Computed values

orthorhombic RaInPbH (Pmn2$_1$, No. 31) by r2SCAN with spin-orbit coupling -> band gap by r2SCAN with spin-orbit coupling 0.00 eV, topological band gap by r2SCAN 0.00 eV
hexagonal KSrBi (P6$_3$/mmc, No. 194) by r2SCAN with spin-orbit coupling -> band gap by r2SCAN with spin-orbit coupling 0.13 eV
rhombohedral PbHgO$_2$ (R$\bar{3}$m, No. 166) by r2SCAN with spin-orbit coupling -> band gap by r2SCAN with spin-orbit coupling 1.31 eV, topological band gap by r2SCAN 0.00 eV